First-principles data

With r2SCAN meta-GGA, we obtain for tetragonal Zr2Pt2Al [#127] a reflectance (450 nm) of 53 %, a reflectance (550 nm) of 54 %, a reflectance (633 nm) of 54 % and a reflectance (650 nm) of 55 %.